Relaxed structures from a DFT study of Si on Hf's site near the interface of monoclinic HfO2(001) on amorphous SiO2

They can include metastable forms and reference structures, such as a clean host or a free molecule. Learned potentials proposed many of the starting structures, and made any amorphous part.

A periodic cell (Hf99O356Si79, charge +1, net moment 1 μB), relaxed in HSE06:
534
Lattice="11.5873 11.5557 0 -11.3424 11.5557 0 0 0 26.6217" pbc="T T T"
O 0.639 15.643 0.048
O -0.944 1.809 0.087
O 0.541 4.038 0.059
O 1.121 6.647 0.096
O -3.514 8.848 0.124
O 7.937 8.864 0.123
O -7.97 11.29 0.135
O 3.421 11.287 0.072
O -0.854 13.395 0.08
O 3.001 20.194 0.095
O 3.023 8.595 0.161
O -5.523 15.996 0.222
O 1.291 18.286 0.201
O 6.272 15.696 0.302
Si 4.672 5.673 0.404
O 0.673 9.234 0.54
O -8.546 13.804 0.487
O 2.896 13.835 0.513
O 0.704 20.851 0.5
O -1.812 5.285 0.556
Hf -5.741 11.338 0.636
O -3.871 11.811 0.597
O 7.565 11.802 0.624
O -1.74 16.819 0.561
O 5.606 6.929 0.657
O -5.987 7.018 0.745
Hf 5.669 11.416 0.672
Hf 3.695 18.339 0.935
Hf -1.437 8.998 0.981
Hf -1.346 20.572 0.965
Hf 0.774 2.218 1.233
Hf -3.71 4.49 1.238
Hf 0.895 13.806 1.211
Hf -3.663 16.105 1.155
Hf 9.235 12.344 1.397
Hf -2.208 12.36 1.385
Hf 4.845 14.754 1.386
Hf -6.714 14.565 1.462
O 3.812 4.947 1.594
Hf 0.185 5.594 1.576
Hf -9.067 10.073 1.578
Hf 2.383 10.143 1.614
Hf 0.262 17.15 1.594
Hf -4.627 7.984 1.684
Hf 6.823 8.035 1.704
O -3.116 14.309 1.675
O -10.141 11.86 1.781
O 1.293 11.906 1.798
O 8.436 14.242 1.799
O 3.735 16.469 1.755
O -5.626 9.726 1.871
O 5.815 9.723 1.864
O -0.8 7.354 2.008
O -0.728 18.908 1.999
O -1.359 10.714 2.396
O 10.109 10.678 2.39
O -5.909 12.928 2.386
O 5.607 13.028 2.356
O -3.609 17.666 2.437
O 0.935 3.763 2.535
O -3.717 6.17 2.458
O 1.036 15.333 2.541
O -8.183 8.34 2.573
O 3.181 8.519 2.618
O -0.646 1.742 2.731
O 8.586 8.645 2.715
O -2.829 8.668 2.713
O -0.568 13.339 2.714
O -5.082 15.545 2.726
O -7.65 10.931 2.832
O 3.876 11.029 2.764
O 6.432 15.585 2.821
O 1.784 17.827 2.832
O 1.62 6.233 2.902
O -1.131 5.114 3.228
O -7.861 14.404 3.171
O 3.674 14.428 3.228
O -0.992 16.691 3.245
O 1.163 9.786 3.291
O 8.267 12.119 3.278
O -3.202 12.157 3.257
O 1.346 21.28 3.27
O 5.858 7.57 3.449
O -5.572 7.586 3.487
Hf 2.562 4.656 3.747
Hf -1.958 6.963 3.708
Hf 4.789 9.352 3.728
Hf -11.141 11.551 3.657
Hf 0.306 11.597 3.666
Hf -4.204 13.866 3.677
Hf 7.261 13.851 3.681
Hf 2.746 16.185 3.701
Hf -1.838 18.52 3.721
Hf -6.631 9.345 3.757
Hf 4.089 12.634 4.038
Hf 1.755 7.956 4.106
Hf -2.804 10.318 4.089
Hf 8.647 10.304 4.103
Hf -7.397 12.58 4.065
Hf 1.892 19.484 4.145
Hf -0.624 3.364 4.154
Hf -5.144 5.691 4.179
Hf -0.48 14.924 4.156
Hf -5.053 17.234 4.16
O 6.639 10.028 4.44
O -4.815 10.05 4.442
O -9.423 12.339 4.422
O 2.048 12.371 4.409
O -2.615 3.044 4.503
O 4.309 5.354 4.466
O -2.501 14.624 4.464
O 4.445 16.958 4.479
O -0.251 7.568 4.574
O -0.12 19.118 4.568
O 10.533 10.561 5.042
O -5.488 12.903 5.024
O 5.98 12.88 5.031
O 1.301 3.656 5.1
O -3.243 5.938 5.116
O -0.94 10.581 5.051
O 1.428 15.211 5.103
O -3.141 17.495 5.093
O 3.638 8.239 5.153
O -7.819 8.268 5.166
O -0.317 1.473 5.336
O 4.36 10.721 5.335
O -0.201 13.046 5.331
O -4.75 15.35 5.342
O 2.073 6.072 5.43
O -2.519 8.402 5.368
O -7.082 10.744 5.357
O 6.725 15.342 5.383
O 2.194 17.646 5.417
O -2.39 19.944 5.366
O 1.358 8.976 5.912
O -3.195 11.324 5.904
O 8.268 11.298 5.916
O -7.764 13.624 5.883
O 3.715 13.612 5.91
O 1.482 20.535 5.92
O -0.969 4.379 5.96
O -5.506 6.601 6.048
O 5.948 6.599 6.013
O -0.854 15.944 5.954
Hf 1.575 1.742 6.297
Hf -0.618 8.628 6.343
Hf -5.177 10.967 6.3
Hf 6.266 10.962 6.284
Hf 1.714 13.301 6.288
Hf -2.867 15.625 6.331
Hf -0.494 20.183 6.348
Hf -2.988 4.062 6.35
Hf 3.924 6.366 6.378
Hf 4.056 17.918 6.383
Hf 3.095 9.656 6.741
Hf -1.446 11.984 6.712
Hf 10.014 11.979 6.713
Hf -6.033 14.319 6.712
Hf 5.441 14.314 6.724
Hf 0.761 5.077 6.806
Hf -3.762 7.356 6.792
Hf -8.362 9.662 6.758
Hf 0.894 16.627 6.793
Hf -3.653 18.91 6.78
O -9.325 11.458 7.046
O 2.129 11.45 7.036
O 4.368 4.543 7.14
O -4.751 9.133 7.098
O 6.708 9.127 7.091
O -2.389 13.801 7.11
O 9.083 13.793 7.128
O 4.49 16.096 7.143
O -0.153 6.866 7.242
O -0.029 18.418 7.232
O -0.594 10.286 7.643
O -5.146 12.613 7.646
O -0.469 21.839 7.64
O 1.64 3.358 7.712
O 6.324 12.604 7.651
O 1.77 14.914 7.712
O -2.779 17.215 7.748
O -2.896 5.659 7.769
O -7.468 7.962 7.769
O 3.994 7.96 7.759
O 0.096 1.292 7.948
O -6.681 10.52 7.933
O 4.779 10.52 7.922
O 0.219 12.85 7.943
O 2.446 5.917 8.044
O -2.115 8.198 8.033
O -4.334 15.187 7.968
O 7.141 15.183 7.992
O 2.569 17.474 8.038
O -1.994 19.75 8.027
O 2.004 9.305 8.505
O -2.53 11.642 8.505
O 8.942 11.638 8.513
O -7.074 13.988 8.522
O 4.405 13.995 8.54
O 2.127 20.862 8.508
O -0.314 4.715 8.624
O -0.189 16.268 8.611
O -4.799 7.04 8.677
O 6.653 7.034 8.656
Hf -5.799 8.809 8.945
Hf 5.662 8.811 8.935
Hf -10.382 11.118 8.88
Hf 1.084 11.117 8.874
Hf -3.44 13.435 8.891
Hf 8.029 13.43 8.904
Hf 3.32 4.212 8.976
Hf 3.445 15.768 8.977
Hf -1.24 6.521 9.078
Hf -1.114 18.071 9.066
Hf -6.649 12.156 9.284
Hf 4.82 12.155 9.283
Hf 0.153 2.898 9.381
Hf -4.367 5.211 9.44
Hf -2.089 9.839 9.361
Hf 9.372 9.833 9.359
Hf 0.279 14.454 9.373
Hf -4.249 16.766 9.427
Hf 2.484 7.558 9.458
Hf 2.61 19.111 9.459
O -4.075 9.539 9.728
O 7.386 9.532 9.726
O -8.642 11.817 9.667
O 2.824 11.821 9.659
O -1.833 2.443 9.867
O 0.525 7.102 9.929
O -1.712 14 9.852
O -6.25 16.45 9.855
O 5.216 16.455 9.861
O 0.646 18.659 9.92
O -0.21 10.14 10.201
O -4.761 12.406 10.242
O 6.706 12.402 10.249
O -0.092 21.694 10.197
O 2.018 3.185 10.306
O 2.141 14.741 10.304
O -2.504 5.38 10.398
O -7.039 7.742 10.39
O 4.424 7.742 10.381
O -2.383 16.929 10.374
O 0.462 0.996 10.548
O -6.328 10.233 10.513
O 5.134 10.233 10.506
O 0.585 12.553 10.548
O -4.012 14.851 10.515
O 7.456 14.851 10.53
O 2.834 5.605 10.637
O 2.955 17.162 10.634
O -1.772 7.918 10.732
O -1.652 19.467 10.729
O 2.108 8.831 11.108
O -2.497 10.957 11.132
O 8.966 10.951 11.132
O -7.03 13.183 11.061
O 4.437 13.175 11.064
O 2.231 20.387 11.108
O -0.095 15.427 11.246
O -0.215 3.87 11.256
O -4.75 6.122 11.52
Hf -9.025 12.77 11.532
Hf 2.441 12.768 11.526
O -4.625 17.68 11.504
Hf -2.251 3.629 11.591
Hf 4.711 5.925 11.624
Hf -4.404 10.46 11.603
Hf 7.058 10.459 11.601
Hf -2.13 15.183 11.575
Hf 4.832 17.48 11.63
Hf 0.114 8.248 11.72
Hf 0.234 19.799 11.714
Hf -0.709 11.532 11.836
Hf 10.752 11.531 11.832
Hf -5.217 13.758 11.787
Hf 6.248 13.756 11.793
Hf -7.613 9.466 11.901
Hf 3.852 9.467 11.896
Hf 1.553 4.595 12.037
Hf 1.673 16.148 12.032
O -8.445 11.141 12.338
O 3.012 11.138 12.336
Hf -3.055 7.035 12.4
O -3.942 8.763 12.378
O 7.52 8.762 12.379
Hf -2.936 18.591 12.395
O -6.332 15.418 12.48
O 5.129 15.413 12.485
O 1.465 6.87 12.58
O 1.582 18.42 12.571
O -0.46 9.834 12.713
O -0.333 21.387 12.703
O -1.711 13.208 12.787
O 9.755 13.205 12.79
O 2.662 14.446 12.846
O 2.545 2.894 12.851
O -4.142 12.231 12.87
O 7.325 12.228 12.872
O -7.463 7.701 12.994
O 4.012 7.701 12.985
O -3.731 14.629 13.027
O 7.734 14.625 13.037
O -2.118 4.94 13.097
O -6.011 10.513 13.083
O 5.45 10.513 13.079
O -2.001 16.503 13.072
O -0.98 7.063 13.175
O -10.654 12.201 13.152
O 0.802 12.2 13.164
O -0.861 18.622 13.18
O 3.29 5.386 13.268
O 3.406 16.94 13.268
Si -7.34 14.674 13.543
Si 4.117 14.667 13.542
Si 2.725 6.879 13.588
O -6.561 13.163 13.595
O 4.899 13.158 13.596
Si -3.098 13.264 13.636
Si 8.369 13.259 13.64
O 0.584 16.327 13.646
Si 2.836 18.431 13.588
O 0.47 4.773 13.653
Si -0.879 5.577 13.945
Si -0.766 17.128 13.936
Si -6.309 11.615 14.232
Si 5.154 11.611 14.233
O 1.604 9.817 14.271
O 1.721 21.367 14.264
O -3.378 6.937 14.379
O -3.265 18.482 14.373
Si -10.643 11.271 14.465
Si 0.823 11.273 14.48
O 2.329 7.403 15.066
O -0.67 10.998 15.099
O 10.781 11.006 15.054
O -7.546 11.063 15.067
O 3.925 11.054 15.076
O -7.417 15.094 15.055
O 4.026 15.081 15.054
O 2.423 18.952 15.062
O -3.147 13.24 15.258
O 8.324 13.235 15.261
O -5.206 11.808 15.383
O 6.262 11.808 15.377
O -1.039 5.38 15.548
Si 1.627 8.79 15.537
O -0.948 16.907 15.533
Si 1.737 20.345 15.535
O -2.489 9.099 15.609
O 8.966 9.096 15.579
O -9.837 11.947 15.719
O 1.64 11.959 15.721
Si -3.226 7.65 15.799
Si -3.104 19.201 15.788
O 0.085 8.612 15.951
Si -1.087 9.743 16.048
O 0.195 20.194 15.965
Si -0.985 21.32 16.016
Si -4.444 12.936 16.233
Si 7.018 12.942 16.227
Si -8.566 11.116 16.298
Si 2.903 11.123 16.307
O -4.686 7.841 16.439
O 6.783 7.827 16.441
O 6.128 14.293 16.433
O -5.337 14.285 16.455
Si -6.727 15.133 16.5
Si 4.737 15.138 16.489
O -8.999 9.585 16.67
O 2.462 9.594 16.68
O 4.786 5.146 16.824
O 4.91 16.711 16.789
O -2.428 6.864 17
O -2.29 18.429 16.988
Si -1.194 5.832 17.09
Si -1.075 17.373 17.074
O 10.253 10.325 17.509
O -7.817 14.507 17.501
O 3.659 14.518 17.507
O 0.163 6.553 17.597
O -1.159 10.249 17.564
O -7.934 11.862 17.568
O 3.535 11.873 17.574
O 0.305 18.071 17.55
O -6.876 7.702 17.684
O 4.587 7.704 17.679
O -4.107 12.317 17.686
O 7.341 12.329 17.685
Si -5.366 8.308 17.808
Si 6.096 8.312 17.799
O -5.124 9.893 17.893
O 6.334 9.897 17.866
Si 4.344 17.696 17.948
Si 4.211 6.148 17.962
O 2.768 17.533 18.149
O -1.428 4.663 18.233
O 2.633 5.999 18.16
O -1.317 16.219 18.231
Si -8.265 13.234 18.367
Si 3.213 13.247 18.376
O 1.507 1.699 18.703
Si -4.399 11.078 18.718
Si 7.048 11.081 18.704
O 1.644 13.27 18.719
Si 1.209 6.364 18.804
Si 1.337 17.902 18.772
Si -1.364 10.565 19.119
Si 10.074 10.583 19.076
O -4.789 7.688 19.205
O 6.667 7.708 19.208
O 4.985 5.678 19.302
O 5.128 17.205 19.27
O -2.966 10.686 19.38
O 8.478 10.688 19.368
O -0.572 11.922 19.464
O 10.872 11.924 19.462
O 1.446 19.262 19.616
Si -0.738 4.367 19.702
O 0.667 5.171 19.747
O 1.328 7.709 19.672
O -7.356 13.275 19.685
O 4.126 13.291 19.69
Si -0.619 15.923 19.697
O 0.785 16.727 19.732
Si 0.397 1.458 19.859
O -5.476 11.404 19.875
O 5.968 11.387 19.859
Si 0.53 13.019 19.87
O -0.591 20.934 19.926
O -0.428 2.824 20.012
O -0.693 9.396 20.031
O -0.31 14.38 20.015
Si -5.302 6.427 20.072
Si 6.159 6.452 20.081
O -4.063 5.451 20.352
O -9.639 10.108 20.45
O -3.945 17.031 20.361
O 1.856 10.116 20.493
Si 0.853 20.46 20.49
Si 0.764 8.911 20.562
Si -6.514 12.333 20.677
Si 4.973 12.347 20.677
O -1.655 4.847 20.949
O -1.536 16.41 20.946
O -10.139 12.541 21.206
O 1.334 12.551 21.221
O -5.986 6.821 21.497
O 5.494 6.842 21.521
O -7.649 11.525 21.54
O -5.53 13.276 21.531
O 5.992 13.267 21.509
Si -3.119 4.995 21.578
Si -9.254 11.217 21.577
Si 2.242 11.244 21.602
O 3.841 11.555 21.556
Si -2.997 16.559 21.575
O 5.36 15.745 21.985
O -6.105 15.761 22.02
O 0.681 20.019 22.044
O 0.661 8.464 22.126
O -3.586 15.136 22.15
O 7.885 15.134 22.168
Si -5.085 14.551 22.379
Si 6.381 14.551 22.377
Si 5.052 5.712 22.582
Si 5.163 17.246 22.566
O -3.149 6.151 22.735
O -3.031 17.705 22.751
O -9.734 10.588 23.015
O 3.56 5.863 23.137
O 1.802 10.624 23.056
O 3.667 17.37 23.097
Si 0.878 20.873 23.399
Si 0.887 9.327 23.474
O -5.468 5.813 23.866
O -5.241 14.01 23.915
O 6.163 14.029 23.905
O -5.347 17.383 23.895
O -0.557 21.356 23.944
Si -4.067 6.562 24.018
Si -3.943 18.135 24.029
O -0.546 9.765 24.052
O -4.323 8.13 24.264
O 7.148 8.14 24.296
O -1.176 12.212 24.318
O 10.271 12.249 24.318
O -0.116 2.95 24.409
O 1.679 4.823 24.412
O -0.087 14.522 24.401
O 1.801 16.277 24.356
Si 3.23 5.111 24.529
O -3.09 10.337 24.487
O 8.286 10.404 24.482
O -7.73 12.833 24.623
O 3.639 12.97 24.584
Si 3.326 16.731 24.551
O 1.461 19.952 24.592
O 1.562 8.451 24.672
O -0.816 5.431 24.769
Si -1.577 10.719 24.819
Si 9.815 10.758 24.785
O -7.293 15.3 24.764
O -0.691 17.01 24.773
Si -6.512 13.903 24.881
Si 4.907 13.979 24.893
O 4.221 15.429 24.933
Si 0.326 4.353 25.088
Si 0.44 15.904 25.059
Si -0.334 1.581 25.194
Si -0.241 13.152 25.192
Si -4.134 9.379 25.281
Si 7.283 9.422 25.301
O -3.344 5.99 25.359
O -3.249 17.508 25.377
O -5.468 10.189 25.659
O 5.945 10.201 25.706
O -10.189 12.549 25.653
O 1.247 12.617 25.678
O 3.571 17.774 25.701
O 3.704 5.996 25.786
Si -1.793 6.186 25.805
Si -1.685 17.729 25.808
O -1.358 7.703 26.013
Si -8.575 12.567 25.981
Si 2.878 12.633 25.977
O -1.25 19.238 26.014
Si 1.509 19.763 26.188
Si 1.469 8.119 26.253
O -1.435 10.751 26.439
O 9.972 10.753 26.403
O -6.053 13.435 26.389
O 5.31 13.372 26.365
